gas-phase reaction Ir(acac)(cod) → Ir(CH3)(cod) + CH3C(O)CHCO, acac: acetylacetonate, cod: 1,5-cyclooctadiene / r²SCAN+rVV10//PBE0-D3(BJ) (remark: the same calculation in ωB97M-V missed its lab check on main-group barriers; the saddle lies below the separated products; a bond opens before this saddle, over an unknown barrier) / ΔH‡_298 (single step): 156.7 kJ/mol
gas-phase reaction AlMe3(NCMe) → AlMe3 + MeCN, NCMe: acetonitrile / ωB97M(2)//PBE0-D3(BJ) (remark: this method missed its lab check) / bond dissociation energy at 298 K (as an enthalpy): 69.2 kJ/mol
clean (111) surface of copper, reaction RuO4 → RuO3* + O* at a full inhibitor layer of butylphosphonic acid (bound by BuPO3H2 → PC4H10O3* + ½ H2; 5.4 per nm²), less one molecule per cell,, simulation cell cross-section 1.48 nm² / rev-vdW-DF2//r²SCAN+rVV10 (remark: not checked against measurements; the inhibitors move aside, over an unknown barrier; the reference layer relaxed to a lower form) / reaction energy from the separated reactants to the adsorbed products: -0.50 eV
gas-phase ion-pair formation e⁻ + SnMe3(iPr) → SnMe3⁻ + iPr⁺ + e⁻ / B2GP-PLYP-D3(BJ)//ωB97X-D3(BJ) (remark: not checked against measurements) / thermodynamic threshold (T = 0 K): 8.41 eV
chlorine substituted for scandium at the coincidence-site-lattice (CSL) interface of Al₃Sc(111) and Ti(0001), solute coverage 1 atom per 0.87 nm², 1:4 coincidence cell, 0° rotation, Ti strained -1.6% and -1.6% / r2SCAN (remark: this method missed its lab check; an idealized interface, with no sites tried inside the Ti; the conductor would break within itself first) / Rice-Wang strengthening energy per solute atom (positive = strengthening, negative = embrittling), solute remaining on the Al₃Sc surface: -0.50 eV / change in ideal work of separation per unit area on solute segregation, solute remaining on the Al₃Sc surface: -0.09 J/m^2
wurtzite AlN in P63mc, C on N's site next to a vacancy of N, in its lowest form at each charge / HSE06 (remark: its two charges lie on unlike sites or axes; not checked against measurements) / thermodynamic transition level ε(+2/+1) relative to the valence band maximum at a hydrostatic volumetric strain of -1.5%: 1.264 eV / thermodynamic transition level ε(+2/+1) relative to the valence band maximum at a hydrostatic volumetric strain of +1.5%: 1.480 eV / ε(+2/+1) − E_VBM at -2% biaxial (001) strain: 1.328 eV / ε(+2/+1) − E_VBM at +2% biaxial (001) strain: 1.400 eV / (+2/+1) charge transition level above the VBM at -1% strain under uniaxial stress along [100], most favorable defect orientation: 1.375 eV / (+2/+1) charge transition level above the VBM at +1% strain under uniaxial stress along [100], most favorable defect orientation: 1.381 eV
Si₀.₅Ge₀.₅(100)-(2×1) slab with one H adsorbed on each atom of the surface dimers, reaction Si-H* + PH3 → Si-PH2* + H2, simulation cell cross-section 1.22 nm² / r²SCAN+rVV10 (remark: this method missed its lab check on barriers; one random arrangement of the alloy) / activation energy Ea referenced to the adsorbed state: 2.08 eV / ΔE‡ relative to the separated reactants: 1.86 eV
the reaction BH* → B* + H* on W(110) / r²SCAN+rVV10//rev-vdW-DF2 (remark: not checked against measurements) / reaction energy relative to isolated adsorbed species, without coadsorbate interactions: -0.14 eV
t-ZrO₂ (110) slab in vacuum (P42/nmc, 8 cation layers), 3.6 x 3.6 x 5.2 Å reference cell for hkl, uncovered surfaces / one-shot HSE06 on r²SCAN+rVV10 orbitals and geometries (remark: not checked against measurements; it may have no barrier to the lower form; only metastable) / surface energy γ (mean of both faces): 1.69 J/m^2 / excess energy over the monoclinic bulk crystal (space group P21/c): 445.7 meV per cation
the gas-phase reaction MoF(OH)4 → MoF(OH)3 + OH / a collision-limit estimate on r²SCAN-D4//PBE0-D3(BJ) (remark: not checked against measurements) / maximum possible log10 k∞ at 200 °C, k∞ in s⁻¹: -21.2 / maximum possible log10 k∞ at 300 °C, k∞ in s⁻¹: -14.4 / maximum possible log10 k∞ at 400 °C, k∞ in s⁻¹: -9.6
elementary step Ta(CH₃)₃Cl₂* + * → Ta(CH₃)₃Cl* + Cl* on TaSi₂(101̄2) with Si termination / optB88-vdW//rev-vdW-DF2 (remark: the same calculation in rev-vdW-DF2 missed its lab check) / Ea from the adsorbed reactant: 0.24 eV / apparent activation energy relative to the gas-phase reactant: -0.85 eV
hydrogen interstitial (H_i) in amorphous In₂O₃, sample-averaged, EF = CBM, ½H₂ reference / HSE06 (relaxed in HSE06) (remark: a learned potential made the glass; not checked against measurements) / minimum formation energy among the sites for charge +1: -1.64 eV / lowest formation energy over sites at charge -1, considering only hydride configurations at -1: 1.06 eV